formula; space group; functional; energy to promote an f electron to empty band states (Hubbard-I limit) [eV]
PrIr2Si2; I4/mmm; GGA-PBEsol; 3.4